First-principles data

SiH3 on an otherwise clean Rh(111) surface, coverage 1.01 per nm², reacted: split into SiH (on Rh) and 2 × H (on Rh), 2 Si-H bonds opened
functional: RPBE
remark: the same calculation in r2SCAN+rVV10 missed its lab check
reaction energy for chemisorption from the gas, with reaction at the surface (negative = exothermic): -3.85 eV

gaseous InEt2, name: diethylindium
functional: B2GP-PLYP-D3(BJ)//ωB97X-D3(BJ)
remark: not checked against measurements
vertical ionisation energy (VIE): 6.55 eV
IE_ad: 5.63 eV
EA_v: 0.83 eV
adiabatic electron affinity (AEA): 1.26 eV
negative-ion vertical detachment energy: 1.47 eV